Computed values

LDA on r2SCAN+rVV10 geometries predicts that a slab model of the monoclinic Hf0.5Zr0.5O2 (111) surface (P21/c, free-standing, 6 cation layers) (Hf and Zr in alternate planes, bare, doped with 1 Ti for Hf per 49 Å² cell, dopants in the outermost cation layer) (remark: the same calculation in r2SCAN+rVV10 missed its lab check) has a segregation energy relative to the slab center (negative = favorable) of -0.376 eV per Ti. PBEsol on r2SCAN+rVV10 geometries predicts that an isolated slab with 6 metal-atom layers built from bulk antipolar Pbca HfO2 in the (001) orientation (Miller indices referred to the 10.0 × 5.2 × 5.0 Å cell, unpassivated, 1 Ti_Hf per 52 Å² surface cell, dopants in the outermost cation layer) (remark: the same calculation in r2SCAN+rVV10 missed its lab check) has a segregation energy relative to the slab center (negative = favorable) of -0.982 eV per Ti.